First-principles data

hafnon (hafnium(IV) silicate), Si_Hf-Y_Hf complex, charge -2, spin 1/2, about C1 symmetry, nucleus: Y with 8 O at 2.18 to 2.39 Å, part of the defect, 3.2 Å from the atom with the most spin by PBEsol on HSE06 geometries -> Voronoi spin population of the atom 0.001 electrons
the aqueous cleavage of the In-N bond of In(OH)F(H2O)-NHIn(OH)2(H2O) (a cluster model of InN) by H3PO4, 3 further explicit waters, etchant at 1 mol/L, an alternative to the lowest path found, a path on which the metal first binds the new group by LC-ωPBE-D3(BJ)/SMD//B3LYP-D4 (remark: this method missed its lab check; the metal has fewer neighbors than in many solids, so may react far more easily than its film; the metal may hold too few waters; ωB97M-V's barriers on metals are below measured ones; forms with a further bridge, which can be much lower, were left out) -> Gibbs free energy of activation ΔG‡ at 25 °C for the greatest climb from the reactants or any previously reached minimum 79.8 kJ mol⁻¹
amorphous In-Zn oxide (In:Zn = 1:2), O atom (bonded to 1 In and 3 Zn; 3.04 Å from the defect) at interstitial H (charge +1; as a hydroxyl; nearest metals Zn at 2.4 Å, Zn at 2.5 Å, Zn at 2.6 Å, In at 2.7 Å and Zn at 3.0 Å) by HSE06 on r²SCAN geometries (remark: such values missed their lab check; a learned potential made the glass) -> ¹⁷O quadrupole coupling constant (C_Q) -1.95 MHz
amorphous In-Ga-Zn oxide (In:Ga:Zn = 2:1:3), Zn atom (bonded to 4 O; 3.50 Å from the defect) at an O vacancy holding one H (charge -1; as H on metal; the missing O was bonded to 2 In and 1 Ga; nearest metals In at 1.9 Å, Ga at 1.9 Å, In at 2.4 Å, Zn at 2.6 Å and Zn at 3.3 Å) by r²SCAN (remark: such values missed their lab check; a learned potential made the glass; it may ionize in a larger cell; metals trap two of the electrons, and in HSE06 such forms are almost never as stable as charge +1; the sign means little, as η is near 1) -> ⁶⁷Zn quadrupolar coupling constant C_Q -22.4 MHz, η_Q 1
a single Ge adatom on bare InAs(110) by transition-state theory on rev-vdW-DF2 with r²SCAN+rVV10's prefactor (remark: the same calculation in r2SCAN+rVV10 missed its lab check on barriers) -> hop frequency per pathway in the easiest direction at 25 °C 140000 s⁻¹, hop frequency per pathway in the easiest direction at 100 °C 4.7e+06 s⁻¹, hop frequency per pathway in the easiest direction at 250 °C 2.6e+08 s⁻¹, hop frequency per pathway in the easiest direction at 400 °C 2.5e+09 s⁻¹
silicon monovacancy near the interface of Si2N2O with the (001) face of silicon, 5.0 Å into the Si from interface 2, at a site bonded to 4 Si by HSE (remark: one site in one model; one charge is only metastable; a nearby site is lower; a lower state of another sort isn't counted; its rebonding leaves an atom further out short of a bond; not converged with the cell's size; this method missed its lab check) -> E − E_v of Si for the vertical +2 → +1 transition 0.17 eV, Franck-Condon relaxation energy in charge state +1 after the vertical transition from +2 0.24 eV, E − E_v of Si for the vertical +1 → +2 transition -0.24 eV, Franck-Condon relaxation energy in charge state +2 after the vertical transition from +1 0.17 eV, mass-weighted distortion ΔQ (+2/+1) 2.4 amu^½ Å
N2O adsorbed on Ru(0001) precovered with 5.9 CH3 per nm², 1.02 nm² cell by r²SCAN+rVV10//rev-vdW-DF2 (remark: the same calculation in rev-vdW-DF2 missed its lab check on clean surfaces; an adsorbed state may be short-lived) -> E_ads − E_ads(clean surface), positive if weaker 0.28 eV
HfO2 (Pca21), Ti on Hf's site, charge -2, spin 1, about C1 symmetry, nucleus: O with 2 Hf at 2.03 to 2.04 Å and 1 Ti at 2.15 Å, 2.15 Å from the atom with the most spin by DD-PBE0 on HSE06 geometries (remark: the electron may be partly the host's own) -> isotropic ¹⁷O hyperfine constant A_iso 3.51 MHz, A_dip(¹⁷O) (A∥ = A_iso + 2A_dip) 0.29 MHz, Voronoi spin population of the atom 0.033 electrons
low quartz (silicon(IV) oxide), S_O-V_O complex, charge -1, spin 1/2, about C1 symmetry, nucleus: Si with 3 O at 1.66 to 1.68 Å and 1 Si at 2.37 Å, 2.37 Å from the atom with the most spin by DD-PBE0 on HSE06 geometries (remark: a lower, rearranged state exists) -> Voronoi spin population of the atom 0.325 electrons
amorphous InGaZnO4 quenched at 3 K/ps, O atom (neighbours Ga at 1.79 Å (which has 3 O), In at 2.08 Å (5 O), In at 2.13 Å (6 O); 3.31 Å from the defect) at an O vacancy holding one H (charge 0; as H on metal; the missing O was bonded to 1 In, 1 Ga and 2 Zn; nearest metals Ga at 2.0 Å, In at 2.1 Å, Zn at 2.1 Å, Ga at 2.9 Å and Zn at 3.3 Å) by r²SCAN (remark: not checked against measurements; a learned potential made the glass; this form is never the stable one in HSE06) -> A_iso(¹⁷O) -31.5 MHz, ¹⁷O hyperfine tensor eigenvalue closest to zero -21.3 MHz, ¹⁷O hyperfine tensor eigenvalue of second-largest magnitude -21.5 MHz, largest-magnitude principal value of the ¹⁷O hyperfine tensor -51.7 MHz
elemental silicon (No. 227), substitutional Cd on the Si site at a perfect screw dislocation, Burgers vector 1/2⟨110⟩, line along ⟨110⟩, core structure: glide set, reconstructed with a double period, one defect per 15.4 Å of line by r²SCAN -> nearest-neighbour distance of Cd in the bulk, charge state -1 2.48 Å, q_Löwdin(Cd), bulk, defect charge -1 1.28 e, m_Hirshfeld(Cd) in the bulk, q = -1 0.14 μ_B
surface step C2H5* + O* → C2H4* + OH* on the (100) face of rhodium by r²SCAN+rVV10//rev-vdW-DF2 (remark: not checked against measurements) -> energy of reaction with all species adsorbed separately -0.45 eV